Crystal & Space group & Method & Volume [Å³ per atom] \\
\hline
CdCu$_2$GeSeSTe$_2$ & Cm, no. 8 & DFT (r2SCAN) & 24.9 \\